First-principles data

With hybrid DFT (HSE06), we obtain for B(Hf) in monoclinic HfO2 (space group P2_1/c) (charge +1, spin 1, about C1 symmetry, nucleus: Hf with 7 O at 2.03 to 2.25 Å, 6.3 Å from the atom with the most spin) (remark: a lower, rearranged state exists) a net spin on the atom (in its Voronoi cell) of 0.009 electrons, a net s spin on the atom (in its PAW sphere) of 0.001 electrons, a net p spin on the atom (in its PAW sphere) of 0.003 electrons and a net d spin on the atom (in its PAW sphere) of 0.005 electrons.

Calculations on cyclo[CH2CH2CH2CH2CH2]_ads → cyclo[CH2CH2CH2CH2CH]_ads + H_ads at the Al/Rh-terminated RhAl(110) surface with RPBE//rev-vdW-DF2 (remark: the reactant is unbound in this method, so this means little) yield an activation barrier from the adsorbed reactant of 1.04 eV.

With binary-encounter-Bethe (BEB) theory on Hartree-Fock orbitals with an ωB97M-V threshold, we obtain for gaseous Hf(SH)2 (name: bis(sulfanyl)hafnium) (remark: not checked against measurements; Hartree-Fock's electronic state may differ from DFT's) an electron-impact ionization rate coefficient (Maxwellian electrons, kT = 2 eV) of 1e-15 m³/s, an electron-impact ionization rate coefficient (Maxwellian electrons, kT = 3 eV) of 6.1e-15 m³/s, an electron-impact ionization rate coefficient (Maxwellian electrons, kT = 5 eV) of 3e-14 m³/s and an electron-impact ionization rate coefficient (Maxwellian electrons, kT = 10 eV) of 1.2e-13 m³/s.

With r2SCAN+rVV10, we obtain for wz-AlN:Mg,Zr with 8.33% Mg and 8.33% Zr as percentages of all cation sites ((0001) film, +3% biaxial strain, one Al40Mg4Zr4N48 SQS) (remark: the same calculation in HSE06 missed its lab check) a calculated band gap (counting any defect levels) of 2.8 eV.

Calculations on the etch step *Pt + *F → PtF(g) (the Pt is an adatom, and takes F from the terrace) on Pt(111) with 0.9 F per nm² on its terrace (1.07 nm² cell) with RPBE//r2SCAN+rVV10 (remark: not checked against measurements; another form of the site takes a further ligand with no barrier; its electronic state is in doubt; the open-shell product is less sure; the saddle may be that of another motion) yield an overall barrier (largest rise from any state to a later one, desorption included) of 3.81 eV.

With CCSD(T)//ωB97X-D3(BJ), we obtain for CH⁻ formation by electron attachment to gas-phase HCN with loss of a neutral nitrogen atom (parent molecule: hydrogen cyanide) (remark: not checked against measurements) a thermochemical threshold energy at 0 K of 8.31 eV.

Calculations on one He atom in amorphous phase of InGaZnO4 with PBE0-D3(BJ) on r2SCAN+rVV10 geometries (remark: not checked against measurements; a learned potential made the glass; in some cells the energy may include a settling of the glass) yield a barrier to permeation (highest point of the easiest path through the glass, relative to the free gas, median over 5 cells) of 1.49 eV and a barrier to diffusion (highest point of the easiest path through the glass, relative to the lowest site, median over 5 cells) of 1.18 eV.

Calculations on a B atom (bonded to 3 O of the surface) of the adsorbed product of the step O-H* + (O)2BCl* → (O)3B* + HCl (earlier: BCl3 binds at O-H and loses Cl as HCl, then the grafted group loses Cl as HCl to another O-H) on amorphous SiO2 with 4.1 OH per nm² (coverage 0.69 per nm²) with PBEsol ΔSCF on r2SCAN+rVV10 geometries (remark: not checked against measurements; one small patch, and a learned potential made the glass; the surface is metastable, as it has a lower form; the product may have lower forms) yield a core-level B 1s binding-energy shift (relative to B bonded to 3 Cl in gaseous BCl3) of -0.99 eV.

Calculations on the Cu–Cu solute pair (both atoms on Al lattice sites) in Al (space group Fm-3m) (supercell, N_sites = 108) with DFT (r2SCAN) (remark: not checked against measurements; may not be converged with the k-mesh; only an order of magnitude, with no vibrational entropy) yield a log10 of the equilibrium pairing constant (the pairs' concentration over the product of the lone atoms', all per host atom, in dilute solution at 100 °C) of 1.5 and a log10 of the equilibrium pairing constant (the pairs' concentration over the product of the lone atoms', all per host atom, in dilute solution at 400 °C) of 1.2.

With rev-vdW-DF2, we obtain for Ru5Si3 (space group Pbam) a formation energy of -0.4 eV per atom.

With RPBE + dilute-defect thermodynamics with r2SCAN vibrations, we obtain for Ta(Al) in Al3Ta (space group I4/mmm) (TiAl3 prototype (D022), site multiplicity 2, site point group 4/mmm) (remark: not checked against measurements) a log10 of the equilibrium concentration per lattice site at 400 °C (stoichiometric crystal) of -8.3, a log10 of the equilibrium concentration per lattice site at 400 °C (0.2 at.% excess Al) of -15.7 and a log10 of the equilibrium concentration per lattice site at 400 °C (0.2 at.% excess Ta) of -2.7.

With PBEsol (partly with r2SCAN force constants) + T-matrix and Boltzmann transport, we obtain for Pb on C's site in 3C-SiC (space group F-43m) (neutral, 1e20 defects/cm³) (remark: the same calculation in r2SCAN missed its lab check) a lattice thermal conductivity at 300 K (with only the defect's mass change) of 151 W/(m K) and a lattice thermal conductivity at 300 K (with only the defect's force-constant change) of 267 W/(m K).